Calculated properties

Calculations on a Pr-on-Ca substitution in CaMg2As2 [P-3m1] with r2SCAN with HSE06 band edges yield a N_unpaired (excluding 4f, q = +1) of 0.00 and a N_unpaired (excluding 4f, q = 0) of 1.

With r2SCAN with HSE06 band edges, we obtain for a Pr-on-Ba substitution in BaGeSi3O9 [P-6c2] a N_unpaired (excluding 4f, q = +1) of 0.00, a N_unpaired (excluding 4f, q = 0) of 1 and a N_unpaired (excluding 4f, q = -1) of 0.00.